Calculated properties

- zinc telluride, tellurium-site carbon (C_Te), charge -2: DFT-r2SCAN displacement of C from the lattice site 0.00 Å